Compound; System; Functional; Remark; Transition level above valence band of amorphous InGaZnO4 (+1/0) [eV]
an O vacancy with added NH near the interface of amorphous SiO2 on amorphous InGaZnO4; 2.2 Å into the amorphous InGaZnO4 from interface 1; HSE06 hybrid DFT; "one site in one model; a metastable level; the glass itself may hold the carrier; this method missed its lab check"; 0.72
N on O's site near the interface of amorphous Al2O3 on amorphous InGaZnO4; 0.6 Å into the amorphous InGaZnO4 from interface 2, at a site bonded to 1 Al + 1 Ga + 1 In; TASK; "one site in one model; the glass itself may hold the carrier; not converged with the cell's size; the same calculation in HSE06 missed its lab check"; 0.95